First-principles data

1. bare Mo(110), surface Mo atom (bonded to 10 Mo, and to Co of the adsorbate; 0.1 Å above the adsorbate-free surface's top heavy atom) beside intact adsorbed CoCp2, coverage 0.89 per nm²: PBEsol ΔSCF on r2SCAN+rVV10 geometries (remark: its lab check passed, but had no case like this; partly dissociated, with a bond stretched by over 18%) Mo 3d5/2 BE (vs. EF, one-point calibration to experiment) 227.84 eV, Mo 3d5/2 core-level shift with respect to the substrate line -0.05 eV